DFT results

BaF₂ surface with (111) orientation, reaction Ba* + 2 F* + 2 CH3OH(g) → Ba vacancy + Ba(OCH3)2(g) + 2 HF(g) at a top Ba atom (originally bonded to 7 F), in-plane supercell area: 1.48 nm2
functional: ωB97M-V//r2SCAN+rVV10
remark: r2SCAN+rVV10 missed its lab check on which materials etch
overall energy of reaction per atom etched: 7.70 eV

amorphous In-Zn-O with In:Zn = 1:5, O atom (bonded to 4 Zn; 3.47 Å from the defect) at interstitial H (charge -1; as H on metal; nearest metals Zn at 1.7 Å, Zn at 1.7 Å, Zn at 1.9 Å, Zn at 3.1 Å and Zn at 3.2 Å)
functional: LAK on r2SCAN geometries
remark: such values missed their lab check; a learned potential made the glass; usually not the lowest form at this charge
C_Q (e²qQ/h) of ¹⁷O: 2.05 MHz

GeS₂ with an amorphous structure, reaction Ge-S + H2S → Ge-SH + H-S of one molecule with one Ge-S bond, at a typical Ge–S–Ge linkage of 82°, breaking bond 2.26 Å, target Ge bonded to 4 S, leaving S to 2 Ge
functional: PBE0-D3(BJ) on r2SCAN+rVV10 geometries
remark: not checked against measurements; a learned potential made the glass
initial-state energy (molecule next to the bond) referenced to the free gas and the bare glass: 0.67 eV

otherwise clean Ge(001)-2×1 under −3.0% in-plane strain, reaction SiH2Cl* → SiH2* + Cl* (decomposition of an adsorbed fragment; the group's Cl moves to a surface Ge atom that is three or more bonds from its site, and its Si atom bonds to a surface Ge atom that is two bonds from its site) at the two atoms of one dimer (Ge-SiH2Cl and Ge-Cl), 2.41 nm² simulation cell
functional: RPBE//r2SCAN+rVV10
remark: r2SCAN+rVV10 missed its lab check on barriers; a higher saddle may lie on the way; a state with two lone dangling bonds may have a lower, spin-polarized form; other bonds change too; the reference surface relaxed to a lower form
activation energy: 1.29 eV
activation energy of the reverse reaction: 0.47 eV

Ag [Fm3̄m], vacancy-assisted Cu migration, substitutional on the Ag site, paired with V_Ag
functional: RPBE on r2SCAN geometries
remark: the same calculation in r2SCAN missed its lab check on differences between solutes
Q with thermal equilibrium vacancies: 1.18 eV
Q at fixed vacancy concentration: 0.55 eV

α-quartz SiO₂ [P3₂21], S-F pair (S_O–F_O), net spin moment: 1 μB for charge 0, 0 μB for charge -1, metastable defect configuration for charge 0
functional: DD-r2SCAN + one-dimensional multiphonon theory with HSE06 coupling
remark: it has rearranged away from the named sites; one charge is never the lowest (negative U); one vibration describes it poorly; such values missed their lab check badly, and real capture can be far faster
direct multiphonon electron capture cross-section at 300 K, charge state 0: 7.1e-16 cm²

monoclinic (P21/c) Hf0.5Zr0.5O2 with Be on 3.12% of the cation sites and compensating vacancies on 1.56% of the O sites, clamped to the polar phase's (001) plane at +2% biaxial strain, in its own lowest orientation, one quasi-random Zr16Hf15BeO63 cell
functional: DFT (r2SCAN)
remark: not checked against measurements
energy difference from the polar Pca2_1 film, E − E_film(Pca2_1): -86.0 meV per formula unit

clean Pt(111) single-crystal surface, ordered monolayer of the amine C12H27N (R-NH2 → RNH2*, R = dodecyl), 3.75 molecules/nm², 1 per cell
functional: r2SCAN+rVV10 on rev-vdW-DF2 geometries
remark: this kind of calculation missed its lab check; such changes were mostly too negative
ΔΦ: -3.20 eV

rock-salt PbS, K in an interstitial position (Kᵢ)
functional: r2SCAN+rVV10 with HSE06 band edges
remark: a lower state may be missing; this method missed its lab check
maximum stable charge state: 1 e
lowest stable net charge: 0.00 e

uncovered (111) face of palladium, N atom (bonded to 2 C and Si, and to Pd of the surface) of intact adsorbed SiMe3(NMe2), θ = 0.95 nm⁻²
functional: r2SCAN ΔSCF on r2SCAN+rVV10 geometries
remark: its lab check passed, but had no case like this
N 1s BE (vs. EF, one-point calibration to experiment): 398.74 eV

h-BN, B-Al pair (B_N–Al_B), at the measured lattice, charge +1, spin 1/2, about Cs symmetry, nucleus: N with 3 B at 1.45 Å, 3.13 Å from the atom with the most spin
functional: hybrid DFT (HSE06)
isotropic hyperfine parameter A_iso of ¹⁴N: 2.37 MHz
¹⁴N anisotropic hyperfine constant b (A∥ = a + 2b): 0.84 MHz
¹⁴N quadrupole coupling constant e²qQ/h: 0.13 MHz
η_EFG: 0.09
spin density integrated over the atom's Voronoi cell: 0.015 electrons
s-orbital spin population in the atom's PAW sphere: 0.001 electrons

inward migration of O at the RuAl(100) surface with Al termination, weakest-bound of 4 O adatoms per supercell (5.6 atoms/nm²), from its preferred subsurface site in the top 2.15 Å to its preferred site 2.15 to 4.3 Å below the surface, others still adsorbed
functional: rev-vdW-DF2
remark: not checked against measurements; metastable, as a structure with another adatom moved lies lower; a lower minimum on the outer side makes the barrier from there higher; the saddle leads to a state with another adatom moved; not the effective barrier, as the route passes a lower minimum that would trap the atom
energy of the saddle point relative to the starting site, without zero-point energy: 1.18 eV